DFT results

With r2SCAN+rVV10, we obtain for C2H4 on O-terminated TiN(111), with a full O layer occupying the next N layer's sites (adsorbed without dissociation, 1.08/nm²) (remark: not checked against measurements; an idealized termination) an adsorption energy E_ads (negative = exothermic) of -0.22 eV.
Calculations on butanal adsorbed on bare θ-TaN(0001), ending in Ta (adsorbed without dissociation, 1.12/nm²) with vdW-DF2 (remark: the same calculation in r2SCAN+rVV10 missed its lab check; the surface is metastable, as it has a lower form) yield an adsorption energy E_ads (negative = exothermic) of -2.38 eV.
With RPA@PBEsol//r2SCAN+rVV10, we obtain for SiH4 adsorbed on hydroxylated hexagonal La2O3(0001), with 10.0 OH per nm² (coverage 0.83 per nm², intact) (remark: not checked against measurements; one of several forms of this termination; the surface is metastable, as it has a lower form) an adsorption energy E_ads (negative = exothermic) of -0.16 eV.
Calculations on PH3 adsorbed on 4H-SiC(0001), with one H on each top Si atom (coverage 1.02 per nm², intact) with rev-vdW-DF2//r2SCAN+rVV10 (remark: not checked against measurements) yield an adsorption energy E_ads (negative = exothermic) of -0.13 eV.
Calculations on CO2 on Al/Ir-terminated IrAl(110) with RPBE//rev-vdW-DF2 (remark: the same calculation in rev-vdW-DF2 missed its lab check) yield an E_ads (negative if bound) of 0.33 eV and a formation energy referenced to gas-phase H2O, CH4 and H2 of 2.35 eV.
With rev-vdW-DF2//r2SCAN+rVV10, we obtain for Hf(OEt)4 adsorbed on dried amorphous SiO2, with strained, exposed Si and 1.4 free OH per nm² (adsorbed without dissociation, 0.34/nm²) (remark: the same calculation in r2SCAN+rVV10 missed its lab check; one small patch, and a learned potential made the glass; counts from the monomer, though the vapour can be largely dimers; the surface is metastable, as it has a lower form; at best metastable, as a reacted form is lower in r2SCAN+rVV10) an adsorption energy E_ads (negative = exothermic) of -3.00 eV.
Calculations on benzotriazole adsorbed on bare Ir(111) (coverage 0.98 per nm², intact) with vdW-DF2 (remark: the same calculation in r2SCAN+rVV10 missed its lab check) yield an adsorption energy E_ads (negative = exothermic) of -0.16 eV.
Calculations on Mo(CO)6 adsorbed on Mo(110), with half a layer of O in threefold hollows (2×1) (coverage 0.89 per nm², intact) with r2SCAN+rVV10 (remark: not checked against measurements; at best metastable, as a reacted form is lower in r2SCAN+rVV10) yield an adsorption energy E_ads (negative = exothermic) of -0.94 eV.
Calculations on H adatom on clean Rh(111) (1.01 adsorbates per nm²) with RPBE (remark: the same calculation in r2SCAN+rVV10 missed its lab check) yield an adsorption energy E_ads (negative = exothermic) of -2.67 eV and an adsorption energy relative to ½ H2 of -0.38 eV.
Calculations on Zr(NEtMe)4 adsorbed on fluorinated α-Al2O3(0001), with 15.3 bridging F per nm² (coverage 0.73 per nm², intact) with HSE06-D3//r2SCAN+rVV10 (remark: not checked against measurements) yield an adsorption energy E_ads (negative = exothermic) of -0.90 eV.
With HSE06-D3//r2SCAN+rVV10, we obtain for HF on Si(100)-(2×1) with each dimer atom capped by a single Cl (adsorbed without dissociation, 0.85/nm²) (remark: not checked against measurements) an adsorption energy E_ads (negative = exothermic) of -0.17 eV.
Calculations on H2S adsorbed on Si0.5Ge0.5(100)-(2×1), with one H on each dimer atom (coverage 0.82 per nm², intact) with RPA+rSE@PBEsol//r2SCAN+rVV10 (remark: not checked against measurements; one random arrangement of the alloy) yield an adsorption energy E_ads (negative = exothermic) of -0.24 eV.
With rev-vdW-DF2//r2SCAN+rVV10, we obtain for CoCp(CO)2 adsorbed on hydroxylated bixbyite Y2O3(111), with 3.1 bridging OH per nm² (coverage 0.52 per nm², intact) (remark: not checked against measurements; a bond of the surface opens) an adsorption energy E_ads (negative = exothermic) of -1.40 eV.
Calculations on EtSH adsorbed on hydroxylated β-Ga2O3(010), with 5.8 terminal OH and 5.8 bridging OH per nm² (coverage 0.73 per nm², intact) with r2SCAN+rVV10 (remark: not checked against measurements) yield an adsorption energy E_ads (negative = exothermic) of -0.88 eV.
Calculations on SiH2 adsorbed on bare monoclinic ZrO2(-111) (coverage 0.75 per nm², intact) with HSE06-D3//r2SCAN+rVV10 (remark: not checked against measurements; a bond of the surface opens) yield an adsorption energy E_ads (negative = exothermic) of -2.26 eV.
Calculations on atomic O adsorbed on hydroxylated tetragonal SrTiO3(001), SrO-ended, with 3.3 OH that bridge two Sr and 3.3 lattice OH per nm² (coverage 0.83 per nm²) with r2SCAN+rVV10 (remark: not checked against measurements; the real surface's reconstruction is left out; the surface is metastable, as it has a lower form; a bond of the surface opens) yield an adsorption energy E_ads (negative = exothermic) of -2.62 eV and an adsorption energy relative to ½ O2 of 0.21 eV.